Simulation summary

Q: What does rev-vdW-DF2//r²SCAN+rVV10 give for the reaction O-SiI3* + H → O-SiI2* + HI (ligand's removal by a hydrogen atom; following O-H* + SiI4 → O-SiI3* + HI; the grafted Si is bonded to one O of the surface) on α-cristobalite SiO$_{2}$(101) with a single-silanol density of 4.9 nm⁻² (cell area 1.63 nm²) (remark: not checked against measurements; no saddle was found)?
A: The overall E$_{a}$ (max. rise from any state to a later state, incl. desorption) is 0.36 eV.

Task: estimate the optB88-vdW//r²SCAN+rVV10 result for the reaction GaMe3 → C3H8Ga* + H* (by C-H scission; GaMe3 = trimethylgallium) at a full inhibitor layer of (dimethylamino)trimethylsilane (bound by SiMe3(NMe2) → SiC5H14N* + ½ H2; 2.0 per nm²) on pristine Mo(110) (surface cell area 1.54 nm²) (remark: not checked against measurements; other bonds change too; the inhibitors move aside, over an unknown barrier).
Answer: energy of the adsorbed products relative to the separated reactants -1.71 eV

Q: What does transition-state theory on rev-vdW-DF2//r²SCAN+rVV10 (no better than guessing on published processes) give for the initial uptake of bis(ethylcyclopentadienyl)ruthenium after the inhibitor butylphosphonic acid (100 Pa; a full layer wherever it stays) on bare TiN(100) versus methylated amorphous SiO2 (a model of SiOCH), with 2.8 Si-CH3 and 1.4 OH per nm² (at 10 Pa precursor) (remark: this method missed its lab check on sticking probabilities; first steps on ideal surfaces, not a film's selectivity; one patch of a glass that a learned potential made; the slab may have a lower form; this approach missed its lab check on selectivity; uptake on TiN(100) may be too low)?
A: The log10 of the uptake rate ratio, TiN(100) versus SiOCH, 150 °C is -93.8, the log10 of the uptake rate ratio, TiN(100) versus SiOCH, 250 °C is -76.1 and the log10 of the uptake rate ratio, TiN(100) versus SiOCH, 350 °C is -63.8.

Q: What does HSE06 on r²SCAN geometries give for an O atom (bonded to 1 In, 1 Ga and 1 Zn; 3.67 Å from the defect) at interstitial H (charge -1; as H on metal; nearest metals Zn at 1.7 Å, Zn at 1.8 Å, Ga at 3.0 Å, Ga at 3.0 Å and Zn at 3.2 Å) in amorphous InGaZnO4 (remark: such values missed their lab check; a learned potential made the glass; usually not the lowest form at this charge)?
A: The ¹⁷O C_Q is 4.83 MHz.

Task: estimate the transition-state theory on r²SCAN+rVV10 result for the reaction Hf(OiPr)4 → Hf(OiPr)3* + OiPr* (Hf(OiPr)4 = tetraisopropoxohafnium) at a full inhibitor layer of acetylacetone (enol) (bound by Hacac → C5H7O2* + ½ H2; 2.7 per nm²), less one molecule per cell, on pristine Cu(111) (cell footprint 1.48 nm², gas pressure set to 10 Pa) (remark: not checked against measurements; a product has no bond to the surface, and might desorb; from a constrained structure, not a true saddle; the inhibitors move aside, over an unknown barrier; with estimated vibrations).
Answer: common logarithm of the rate coefficient for the reverse process (per second) at 250 °C -1.1

Task: estimate the DFT-HSE06 result for O vacancy near the amorphous Al$_{2}$O$_{3}$/amorphous In$_{3}$GaZn$_{2}$O$_{8}$ interface (z = 0.6 Å into a-In$_{3}$GaZn$_{2}$O$_{8}$ (z = 0 at interface 2), bonding neighbors: 1 Al, 1 Ga, 1 In, E$_{F}$ = 0 at the a-In$_{3}$GaZn$_{2}$O$_{8}$ VBM, O$_{2}$ molecules as chemical potential reference) (remark: one site in one model; not converged with the cell's size; a lower structure may be missing; not checked against measurements).
Answer: formation energy of the defect with charge q = +2 -0.39 eV

Q: What does DD-PBE0 on HSE06 geometries give for S on Si's site next to interstitial C in diamond cubic Si (space group Fd-3m) (charge +1, spin 1/2, about Cs symmetry, nucleus: S with 1 C at 1.74 Å and 2 Si at 2.26 Å, part of the defect, 1.74 Å from the atom with the most spin)?
A: The ³³S nuclear quadrupole coupling constant is 28.8 MHz and the N↑ − N↓ in the atom's Voronoi cell is 0.011 electrons.

Task: estimate the rev-vdW-DF2 result for Al(CH3)3 adsorbed on Al/Ni-terminated NiAl(110) precovered with 3.2 CH2CHCH2 per nm² (0.94 nm² cell).
Answer: minimum adsorbate–surface Al–Ni distance 2.89 Å and longest Al–C bond in the adsorbed species 2.02 Å

Q: What does DFT-r2SCAN give for Cl on O's site in amorphous In-Ga-Zn oxide (In:Ga:Zn = 10:1:1) (Fermi level at the conduction band minimum, against ½Cl2 and ½O2) (remark: a learned potential made the glass; not checked against measurements; the sites that gave a value needn't be typical; some sites trap no further electrons; some of its traps are shallow in r2SCAN, and may ionise in a larger cell)?
A: The SD of E$_{form}$ over sites (charge state -1) is 0.66 eV.

Task: estimate the ωB97X-D3(BJ) result for the product complex of the gas-phase ligand exchange In(CH3)3 + BH3 → InH(CH3)2 + BH2CH3 (singlet).
Answer: B–C distance (bond formed in the reaction) 1.60 Å and Mayer bond order (MBO) of the B–C bond created during the reaction 1.15

Q: What does optB88-vdW//rev-vdW-DF2 give for AlH$_{2}$(N(CH$_{3}$)$_{3}$) on Ru(0001) (remark: the same calculation in rev-vdW-DF2 missed its lab check)?
A: The energy of formation from Al(s), CH$_{4}$(g), NH$_{3}$(g) and H$_{2}$(g) is -1.02 eV.

Q: What does PBEsol ΔSCF on r²SCAN+rVV10 geometries give for a C atom (bonded to H, N and C; one of 2 alike) of intact adsorbed pyridine on clean monoclinic HfO$_{2}$(001) slab (0.95 nm⁻² coverage) (remark: its lab check passed, but had no case like this; the surface is metastable, as it has a lower form; a bond of the surface opens)?
A: The C 1s XPS binding energy referred to the vacuum level of the surface before adsorption and calibrated to a single measured peak is 291.76 eV.

Q: What does transition-state theory on HSE06-D3(BJ)//r²SCAN+rVV10 give for trimethylamine adsorbed on amorphous Al2O3 with 7.2 OH per nm² (1.11 nm² cell) (remark: not checked against measurements; one patch of a glass that a learned potential made; the slab has a lower form)?
A: The Arrhenius activation energy of molecular desorption at 250 °C is 1.19 eV, the log10 of the molecular desorption rate constant in s⁻¹ at 150 °C is 3.2, the log10 of the molecular desorption rate constant in s⁻¹ at 250 °C is 6.0, the log10 of the molecular desorption rate constant in s⁻¹ at 350 °C is 7.8 and the log10 of the molecular desorption rate constant in s⁻¹ at 450 °C is 9.1.

Q: What does rev-vdW-DF2 on r²SCAN+rVV10 geometries give for one He atom in Si$_{40}$C$_{44}$H$_{60}$ model of a-SiC:H at 42 at% H (guest in the most stable position of one cell, its centre 2.89 Å from the nearest atom of the empty glass, nearest guest–host pair He–H at 2.89 Å) (remark: not checked against measurements; the glass is a bond-switching model)?
A: The gas insertion energy E$_{ins}$ (w.r.t. the free gas, negative for binding) is -0.07 eV.

Q: What does binary-encounter-Bethe (BEB) theory on Hartree-Fock orbitals with an ωB97M-V threshold give for gaseous HfMe4 (name: tetramethylhafnium) (remark: not checked against measurements; Hartree-Fock's electronic state may differ from DFT's)?
A: The peak total electron-impact ionisation cross-section is 17.4 Å² and the position of the maximum in the electron ionisation cross-section is 69 eV.

Task: estimate the LC-ωPBE-D3(BJ)/SMD//B3LYP-D4 result for the oxidation of the Si–H bond in the SiGe cluster model Si(GeH$_{3}$)(OH)$_{2}$–H by H$_{2}$O$_{2}$ in aqueous solution (alternative path (not the lowest found) via multi-step oxidation, 3 extra explicit waters, 1 M etchant) (remark: this method missed its lab check).
Answer: Δ‡G at 25 °C (greatest increase from the reactants or any preceding local minimum) 145.8 kJ mol⁻¹

Task: estimate the HSE06 (relaxed in HSE06) result for the F_O defect in a-Ga-Zn-O (Ga/Zn = 1/5) (O site originally coordinated by Ga (1.81 Å) and two Zn (1.86 and 1.92 Å)) (remark: a learned potential made the glass; not checked against measurements; one site in one model).
Answer: V_O filling energy per ½F$_{2}$ (charge 0 vacant, +1 occupied, ε$_{F}$ at the CBM, negative if energy is released) -4.04 eV and V_O filling energy per ½F$_{2}$ (charge +2 vacant, +1 occupied, ε$_{F}$ at the CBM, negative if energy is released) -4.14 eV

Task: estimate the RPBE//rev-vdW-DF2 result for the dissociation step *Ti(NH$_{2}$)Br$_{3}$ → *TiBr$_{3}$ + *NH$_{2}$ on the (100) facet of TiN terminated by both N and Ti.
Answer: activation energy from the adsorbed reactant 1.60 eV

Q: What does rev-vdW-DF2//r²SCAN+rVV10 give for S-covered Ir(111) at a coverage of 3.9 S atoms/nm², starting from the clean surface (0.76 nm² supercell) (remark: r2SCAN+rVV10 missed its lab check on level shifts)?
A: The electron work function is 5.26 eV and the Φ(modified) − Φ(unmodified) is -0.50 eV.

Q: What does LDA on r²SCAN+rVV10 geometries give for Sn in place of Ti at the head-to-tail 90° domain wall on (101) in tetragonal PbTiO3 (charge 0, defect at (0.5, 0.5, 0.5) of the non-polar parent's cell, one defect per 89 Å² of wall) (remark: not checked against measurements)?
A: The E$_{bind}$ (defect–wall, positive when attractive) is 0.138 eV and the abs(ΔE) between the two domains is 0.001 eV.

Q: What does scalar-relativistic CCSD(T) give for a free pair of neutral selenium and yttrium atoms (lowest electronic state obtained, classical binary collision, repulsive part of the potential only, energy in the centre-of-mass frame) (remark: not checked against measurements; less sure, as one determinant describes the pair poorly)?
A: The diffusion cross section at 100 eV is 4.74 Å², the diffusion cross section at 300 eV is 2.87 Å², the diffusion cross section at 1000 eV is 1.50 Å² and the diffusion cross section at 3000 eV is 0.795 Å².

Q: What does r²SCAN+rVV10 give for one N2 molecule in hydrogenated amorphous silicon, with 10% H (modelled as H12Si108) (remark: not checked against measurements; a learned potential made the glass; for the intact gas, which may also react with the glass; may be too low, as a cell with no path isn't counted; in some cells the gas is partly an ion, which semilocal DFT favours)?
A: The median of E$_{TS}$ − E$_{gas}$ for permeation over 3 cells (TS: highest point of the easiest path through the glass, gas: free-gas reference state) is 2.55 eV, the zero-point-corrected permeation barrier (maximum along the most favorable pathway through the glass, referenced to the isolated gas-phase species, median of 3 simulation cells) is 2.60 eV, the 3-cell median of the bottleneck energy on the easiest diffusion path through the glass, relative to the most stable site is 2.12 eV and the zero-point-corrected migration barrier (maximum along the most favorable pathway through the glass, referenced to the deepest site, median of 3 simulation cells) is 2.13 eV.

Q: What does transition-state theory on r²SCAN+rVV10 give for the reaction Hf(NMe2)4 → C8H23HfN4* + H* (by C-H scission; Hf(NMe2)4 = tetrakis(dimethylamido)hafnium) at a full inhibitor layer of methoxytrimethylsilane (bound by SiMe3(OMe) → SiC4H11O* + ½ H2; 2.7 per nm²), less one molecule per cell, on bare W(110) (1.48 nm² cell, gas at 10 Pa) (remark: not checked against measurements; assumes that the H is carried off; with estimated vibrations)?
A: The log10(net TOF / s⁻¹) at 150 °C, without competing reactions is 0.9, the log10(net TOF / s⁻¹) at 250 °C, without competing reactions is -0.6 and the log10(net TOF / s⁻¹) at 350 °C, without competing reactions is -1.5.

Task: estimate the DD-PBE0 result for one added water molecule (whole or as two hydroxyls) in amorphous In-Zn oxide (In:Zn = 1:3) (at a site beside a void where it rests at charge 0 as two hydroxyls, with O bonded to Zn at 2.01 Å, Zn at 2.04 Å, Zn at 2.06 Å, and O bonded to Zn at 2.04 Å, Zn at 2.08 Å, Zn at 2.09 Å, Fermi level at the conduction band minimum, against water vapour) (remark: a learned potential made the glass; not checked against measurements, and a related check on crystals missed; without dispersion; one site in one model).
Answer: formation energy at charge 0 -1.35 eV